formula	space group	case	functional	remark	result
NiPt2Ti3Si3	P3m1	V(Pt)^{×} center (site 2 of 2), 36-atom cell, from the pure elements	r²SCAN	-	energy of formation 3.37 eV
Sn3PtRh2La3	P31m	V(Sn)^{×} center, 27-atom cell	r²SCAN	-	mean density of states in a window of roughly ±0.4 eV centred on EF 0.537 states/eV per atom
Au2Nb3	I4/mmm	Sn(Au) center, 1 in 10	SG4	-	energy of substitution 0.15 eV
GaAuCr4C2	P-6m2	Se(C) center, 1 in 8	BEEF-vdW	doubtful	spin polarization ratio near the Fermi energy 15.33 %; total spin magnetic moment of the cell 8.747 Bohr magnetons; largest single-site spin moment (m_max) 2.427 Bohr magnetons